Rh₂AlSi (Cmcm, #63) by r2SCAN meta-GGA => interband ε2 (3 eV) 9.3, interband ε2 (5 eV) 8.1
Sc₃AlN (Cmmm, #65) by r2SCAN meta-GGA => colour CIELAB (L*) 75, colour CIELAB (a*) -1, colour CIELAB (b*) -2, colour CIELAB (C*) 2
Mg₁₃Rh (C2/m, #12) by r2SCAN meta-GGA => resistivity times mean free path along worst axis 20.7 ×10⁻¹⁶ Ω m²
HgZn3Se4 (Pmn21) by r²SCAN+rVV10 => bulk over shear modulus 2.66, longitudinal sound speed 3.93 km/s, transverse sound speed 1.97 km/s, mean sound speed 2.21 km/s, Debye temperature 228 K, minimum lattice thermal conductivity 0.53 W/(m K)
AgMgCo₂F₈ (Amm2, #38) by r²SCAN+U => shear modulus 24.0 GPa, Young's modulus 66.9 GPa, Poisson ratio 0.40, density 4.57 g/cm³, hydrostatic bulk modulus 106 GPa, universal anisotropy index 7.5
TiIr₆Al₅ (Immm, #71) by r2SCAN meta-GGA => wavelength (dip in reflectance) 530 nm, reflectance (dip in reflectance) 42 %
K2PuSnS4 (P2/m) by r²SCAN+rVV10 => volume 26 Å³/atom
Ba₂CuZnSn₂ (P-6m2, #187) by r2SCAN meta-GGA => unscreened plasma energy of free electrons 3.05 eV, least unscreened plasma energy over polarisations 0.35 eV, lowest plasmon 2.39 eV, width of clear window above plasmon 0.00 eV, plasmonic quality −ε1/ε2 at 633 nm 0.43, sunlight absorbed by an opaque piece 52 %
ZrIr₄Zn₂Ga (P4/mmm, #123) by r2SCAN meta-GGA => elastic constant (C11) 363 GPa, elastic constant (C12) 132 GPa, elastic constant (C13) 195 GPa, elastic constant (C33) 311 GPa, elastic constant (C44) 116 GPa, elastic constant (C66) 94.1 GPa
NaBC₆H₃F₅ (P2₁, #4) by r²SCAN+rVV10 => gap slope with pressure -30.8 meV/GPa, calculated gap slope with log volume 0.49 eV, calculated least direct gap slope with log volume -0.11 eV, hydrostatic bulk modulus 15.9 GPa
Ta₃V₈In (P3m1, #156) by r2SCAN meta-GGA (remark: metallic, and in good metals electrons carry most of the heat) => bulk over shear modulus 3.21, longitudinal sound speed 5.18 km/s, transverse sound speed 2.43 km/s, mean sound speed 2.74 km/s, Debye temperature 330 K, minimum lattice thermal conductivity 0.91 W/(m K)
CrNi₂Zn (P4/mmm, #123) by r2SCAN meta-GGA => resistivity times mean free path along worst axis 21.6 ×10⁻¹⁶ Ω m²
Ta₃NbZn₈ (P3m1, #156) by r2SCAN meta-GGA => states at Fermi level with spin-orbit coupling 0.33 per eV per atom, cohesive energy with spin-orbit coupling 3.56 eV/atom
Zr₃Ga₇ (C2/m, #12) by r2SCAN meta-GGA => formation energy -0.6 eV/atom
NbRuPd (Cmcm, #63) by r2SCAN meta-GGA => permittivity at 633 nm (ε1) 13, permittivity at 633 nm (ε2) 39
YGaSn (I4₁md, #109) by r2SCAN meta-GGA => volume 24 Å³/atom